DFT results

| compound | symmetry | functional | plasma frequency [eV] | Fermi-surface rms average of v$_F$ [×10⁵ m/s] | λ × ρ$_0$ [×10⁻¹⁶ Ω m²] | min. plasma freq. [eV] | maximum plasma frequency [eV] | resistivity–mean free path product along the best axis [×10⁻¹⁶ Ω m²] |
|---|---|---|---|---|---|---|---|---|
| monoclinic EuAmZrVO$_6$ | Cm | r²SCAN+U | 0.51 | 0.36 | 73.6 | 0.35 | 0.67 | 46.5 |